Simulation summary

Calculations on Li3FeS4 (space group I-42m) with GGA-PBE yield a calculated energy gap of 0.0 eV.
With r2SCAN meta-GGA, we obtain for cotunnite-type BaBr2 a calculated energy gap of 4.8 eV.